Compound & Case & Functional & Remark & Ta 4f7/2 binding energy shift relative to the substrate peak [eV] \\
\hline
clean, distorted cubic TaN(100) surface & surface Ta atom (bonded to 5 N, and to C of the adsorbate; 0.6 Å below the adsorbate-free surface's top heavy atom; one of 2 alike) beside reacted CF2 (split into C (on N and Ta) and 2 × F (on Ta)), areal coverage of 0.65 per square nanometer & RPBE ΔSCF on r²SCAN+rVV10 geometries & its lab check passed, but had no case like this; the thin slab distorts; the surface is metastable, as it has a lower form; the slab is probably too thin, so it may be 0.4 eV off; other products may be lower & -0.06 \\